Computed values

formula & case & functional & remark & result \\
\hline
SiO₂(101) surface (α-cristobalite) bearing 4.9 OH/nm² as single silanols & reaction O-H* + Sb(NMe2)3 → O-Sb(NMe2)2* + HNMe2 (first ligand exchange), surface supercell of 1.63 nm² & RPBE//r2SCAN+rVV10 & r2SCAN+rVV10 missed its lab check on barriers; a barrierless path may exist & Ea (relative to the adsorbed state) -0.18 eV; transition-state energy relative to the separated reactants -0.05 eV; reverse reaction barrier, largest minimum-to-saddle-point rise -0.21 eV; overall activation energy, largest rise from any state to a later one, with desorption included 0.22 eV \\
unpassivated MgO(100) surface & reaction TiCl4 → TiCl3* + Cl* (dissociative adsorption), surface supercell of 1.41 nm² & r2SCAN+rVV10 & this method missed its lab check on barriers; the saddle covers only part of the step & Ea (relative to the adsorbed state) 0.96 eV; transition-state energy relative to the separated reactants -1.35 eV \\
Si₀.₅Ge₀.₅(100) fully covered by OH–Si–Ge–H dimers, with the adsorbates on alternating sides of the row & etch step (*Ge)2(*GeH)Si(OH) + HBr(g) → (*Ge)(*GeH)SiBr(OH) + *GeH (HBr breaking the Si-Ge back bond), cleavage of the 2.39 Å bond of the Si initially coordinated by O at 1.66 Å and Ge at 2.39, 2.39 and 2.46 Å, cell area 1.22 nm² & rev-vdW-DF2//r2SCAN+rVV10 & r2SCAN+rVV10 missed its lab check on barriers; one random arrangement of the alloy & forward barrier from the adsorbed state 0.71 eV; transition-state energy relative to the separated reactants 0.23 eV; backward activation energy Ea,b 0.43 eV; overall activation energy (maximum energy increase from any state to any subsequent state) 0.71 eV \\
(0001)-oriented beta-Si₃N₄ with surface concentrations of 6.0 NH₂/nm2 and 6.0 NH/nm2 & reaction N-H* + GeH4 → N-GeH3* + H2 (first ligand exchange), simulation cell of area 1.50 nm² & HSE06-D3(BJ)//r2SCAN+rVV10 with a CCSD(T) cluster correction & r2SCAN+rVV10 missed its lab check on barriers & forward barrier from the adsorbed state 2.07 eV; transition-state energy relative to the separated reactants 1.80 eV; E(TS) − E(adsorbed products) 1.97 eV; overall activation energy (maximum energy increase from any state to any later state, including desorption) 2.07 eV \\
amorphous AlOF & ligand transfer F* + NbCl5 → Cl* + NbFCl4, which hands Cl to a top Al atom (originally bonded to 4 F and 2 O), 1.39 nm² cell & RPBE//r2SCAN+rVV10 & r2SCAN+rVV10 missed its lab check on barriers; a higher saddle may lie on the way; a lower path may exist; one site of one small amorphous model; the barrier may be largely the molecule's release from another site; the starting site has a lower form & activation energy Ea, referenced to the adsorbed state 1.48 eV; transition-state energy relative to the separated reactants 1.12 eV; reverse reaction barrier with the products still adsorbed -0.01 eV; overall energy barrier, desorption included (largest energy rise from any state to any later state) 1.49 eV \\
hydrogen-covered silicon (110) surface & reaction H* + H* → H2(g) (recombinative desorption) at two top atoms that face each other across a trough (Si-H and Si-H), surface supercell of 1.25 nm² & r2SCAN+rVV10 & this method missed its lab check on barriers & reaction barrier 2.37 eV; reverse activation barrier measured from the adsorbed final state 0.11 eV \\
a-Ta₂O₅ with 4.7 OH/nm² & reaction O-H* + O-AlMe(OiPr)* → (O)2Al(OiPr)* + CH4 (later ligand exchange; following O-H* + AlMe2(OiPr) → O-AlMe(OiPr)* + CH4; the grafted Al is bonded to one O and one OH of the surface), surface supercell of 1.27 nm² & rev-vdW-DF2//r2SCAN+rVV10 & r2SCAN+rVV10 missed its lab check on barriers; may be largely strain; one patch of a glass that a learned potential made & reaction barrier 0.91 eV; reverse activation barrier measured from the adsorbed final state 1.43 eV \\
amorphous HfO₂ (6.7 F nm⁻²) & etch step *HfF5 + HF(g) → *HfF5-F + H (on 1 O) (HF splitting its H-F bond), at a site where one Hf atom starts bonded to F at 1.89, F at 2.06, F at 2.09, F at 2.15, F at 2.16, O at 1.96 Å, 1.19 nm² cell & ωB97M-V//r2SCAN+rVV10 & not checked against measurements; one patch of a glass that a learned potential made; one site of one small amorphous model; the surface is metastable, as it has a lower form & activation energy Ea, referenced to the adsorbed state 0.28 eV; transition-state energy relative to the separated reactants -0.23 eV; activation barrier in the reverse direction 0.34 eV \\
hydroxylated β-Ga₂O₃ substrate, (010) face, OH site density 5.8 nm^-2 (terminal) and 5.8 nm^-2 (bridging) & reaction O-H* + ZrCp(NMe2)3 → O-Zr(C5H5)(NMe2)2* + HNMe2 (first ligand exchange), surface supercell of 1.37 nm² & RPBE//r2SCAN+rVV10 & r2SCAN+rVV10 missed its lab check on barriers; a barrierless path may exist; a lower path may exist & Ea (relative to the adsorbed state) 1.02 eV; transition-state energy relative to the separated reactants 1.46 eV; reverse activation barrier measured from the adsorbed final state 0.52 eV \\
clean buckled-dimer Ge(100)-p(2×2) & reaction WF5* → WF4* + F* (further dissociation; following WF6 → WF5* + F*; the grafted W is bonded to one Ge of the surface), surface supercell of 1.28 nm² & r2SCAN+rVV10 & not checked against measurements & reaction barrier 0.60 eV; ΔE‡_rev 0.36 eV \\
Re(0001) with 3.8 F per nm² on its terrace & etch step *ReF3 + *F → ReF4(g) (the Re is an adatom, and takes F from the terrace), 1.05 nm² cell & rev-vdW-DF2//r2SCAN+rVV10 & not checked against measurements; a structure isn't fully relaxed; the path was followed in a higher electronic state & activation energy Ea 0.69 eV \\
LiF(100) & ligand transfer F* + BF2Cl → Cl* + BF3, which hands Cl to a top Li atom (originally bonded to 5 F), 1.18 nm² cell & r2SCAN+rVV10 & this method missed its lab check on barriers; a lower path may exist; the saddle may be that of another motion & activation energy Ea, referenced to the adsorbed state 1.81 eV; transition-state energy relative to the separated reactants 0.80 eV; reverse reaction barrier with the products still adsorbed 0.50 eV \\